Formula, Space group, Method, Lowest zone-centre optic mode frequency (negative when imaginary) [cm⁻¹]
Ti4Mo, #11, MACE-MPA-0 (machine-learned potential), 56.63
CdSn4Te5, #79, PET-OMAD-S (machine-learned potential), 20.72
Hf2AlSi2, #71, PET-OMat-S (machine-learned potential), 82.04
HgZnS2, Pna21, DFT (PBEsol), 31.10
TiPdP, #62, SevenNet-l3i5 (machine-learned potential), 60.92
KAlS2, #15, SevenNet-l3i5 (machine-learned potential), 30.92
PdPtGe, P4/nmm, DFT (PBEsol), 60.23
Mg2Sc2Pt3, #166, SevenNet-0 (machine-learned potential), 55.47